Computed values

Within HISS, HfRuTiSi2 (space group I-4m2) is found to have a DOS near E$_F$ (about ±0.2 eV) of 0.367 states/eV per atom, a G$_{VRH}$ of 77.31 GPa, a Hill Young's modulus E$_H$ of 204.9 GPa, an elastic constant C$_{11}$ of 276.2 GPa, an elastic constant C$_{12}$ of 146.9 GPa and an elastic constant C$_{13}$ of 143.4 GPa. Within PBEsol+SOC, La3ZnGa2 (space group P4/mmm) is found to have a DOS near E$_F$ (about ±0.2 eV) of 0.897 states/eV per atom. Within DFT-PBEsol, Cd$_3$Pt$_4$In (space group I4/mmm) is found to have a DOS near E$_F$ (about ±0.2 eV) of 0.260 states/eV per atom, a G$_{VRH}$ of 59.01 GPa, a Hill Young's modulus E$_H$ of 158.6 GPa, an elastic constant C$_{11}$ of 226.1 GPa, an elastic constant C$_{12}$ of 134.7 GPa and an elastic constant C$_{13}$ of 143.0 GPa. Hf2WN3 (space group Immm) was studied in DFT-r2SCAN, where its DOS near E$_F$ (about ±0.2 eV) equals 0.307 states/eV per atom. Within revTPSS, In4GaNSb4 (space group R3m) is found to have a DOS near E$_F$ (about ±0.2 eV) of 0.187 states/eV per atom. Within MS-PBEl, LuScCS (space group R3m) is found to have a DOS near E$_F$ (about ±0.2 eV) of 0.038 states/eV per atom. In$_2$GaAsBi$_2$ (space group I-4m2) was studied in DFT-HSE06, where its DOS near E$_F$ (about ±0.2 eV) equals 0.025 states/eV per atom. Within DFT-PBEsol, Ta$_3$Nb$_4$ (space group I4/mmm) ((110)-plane biaxial strain: -1.5%) is found to have a DOS near E$_F$ (about ±0.2 eV) of 1.448 states/eV per atom, a strain energy E$_s$ of 5.420 meV per atom and an average in-plane stress (tensile positive) of -3.422 GPa. rock-salt HfN (space group Fm-3m) was studied in LDA (VWN), where its DOS near E$_F$ (about ±0.2 eV) equals 0.305 states/eV per atom and its mean carrier speed at the Fermi energy equals 10.91 10⁵ m/s. Within LDA (VWN), MoAs$_2$ (space group C2/m) ((001)-plane biaxial strain: +1.6%) is found to have a DOS near E$_F$ (about ±0.2 eV) of 0.418 states/eV per atom. Within BLYP, ScCu$_4$In (space group F-43m) (uniaxially strained by +1.6% along [001]) is found to have a DOS near E$_F$ (about ±0.2 eV) of 0.148 states/eV per atom, a strain energy E$_s$ of 1.136 meV per atom and a uniaxial stress σ (positive in tension) of 1.468 GPa. Ca$_2$Sb (space group P4/nmm) was studied in DFT-PBEsol, where its DOS near E$_F$ (about ±0.2 eV) equals 1.125 states/eV per atom, its free-carrier plasma energy averaged over all directions equals 1.946 eV, its intraband plasma frequency ω$_p$ (E ∥ ab) equals 2.078 eV, its intraband plasma energy for polarisation parallel to the c axis equals 1.651 eV, its orientationally averaged ρλ figure of merit equals 21.04 10⁻¹⁶ Ω m² and its ρλ figure of merit for basal-plane transport equals 18.06 10⁻¹⁶ Ω m². Within vdW-DF, IrPd (space group P4/mmm) is found to have a DOS near E$_F$ (about ±0.2 eV) of 1.370 states/eV per atom, a mean carrier speed at the Fermi energy of 3.748 10⁵ m/s, a G$_{VRH}$ of 89.51 GPa, a Hill Young's modulus E$_H$ of 236.0 GPa, an elastic constant C$_{11}$ of 366.4 GPa and an elastic constant C$_{12}$ of 130.5 GPa. Within MS2, Nb2Ni (space group P63/mmc) is found to have a DOS near E$_F$ (about ±0.2 eV) of 1.324 states/eV per atom. Within WC, Ta$_5$Ru$_3$ (space group Cmmm) is found to have a DOS near E$_F$ (about ±0.2 eV) of 0.658 states/eV per atom. Within HSE12s+SOC, LiAu$_2$Si (space group Fm-3m) is found to have a DOS near E$_F$ (about ±0.2 eV) of 0.210 states/eV per atom and a mean carrier speed at the Fermi energy of 12.22 10⁵ m/s. TiVS2Te2 (space group P-6m2) was studied in DFT-HSE06, where its DOS near E$_F$ (about ±0.2 eV) equals 0.326 states/eV per atom, its spin polarization around the Fermi energy equals -76.83 % and its maximum spin magnetic moment on a single atom equals 1.541 μB. Within HISS, Zr$_6$PtCu (space group Pm-3) is found to have a DOS near E$_F$ (about ±0.2 eV) of 0.515 states/eV per atom. TiNiAs (space group P6$_3$/mmc) was studied in DFT-HSE06, where its DOS near E$_F$ (about ±0.2 eV) equals 0.304 states/eV per atom. Within DFT-PBEsol, Ba2IrNiO6 (space group Fm-3m) (+3% biaxial strain in the (001) plane, other dimensions held) (remark: doubtful: two programs disagree under PBEsol) is found to have a DOS near E$_F$ (about ±0.2 eV) of 0.376 states/eV per atom, a strain energy E$_s$ of 20.96 meV per atom and an average in-plane stress (tensile positive) of 7.925 GPa. InBPSb (space group Pmm2) was studied in vdW-DF-cx, where its DOS near E$_F$ (about ±0.2 eV) equals 0.221 states/eV per atom. Within DFT-HSE06, RuCuAl$_6$ (space group Cmmm) is found to have a DOS near E$_F$ (about ±0.2 eV) of 0.278 states/eV per atom. Within MS-B86bl, CaCu$_2$As$_2$ (space group P-3m1) is found to have a DOS near E$_F$ (about ±0.2 eV) of 0.721 states/eV per atom. NbPt$_2$Zn$_3$ (space group P4/mmm) was studied in r2SCAN+rVV10, where its DOS near E$_F$ (about ±0.2 eV) equals 0.291 states/eV per atom.